DFT results

KCuS (001) (No. 62) (t_film = 6.2 Å) was studied in DFT (r2SCAN), where its electron affinity χ equals 1.12 eV. CdZnS2 (100) (No. 33) (t_film = 10.2 Å) was studied in DFT (PBEsol), where its electron affinity χ equals 4.19 eV.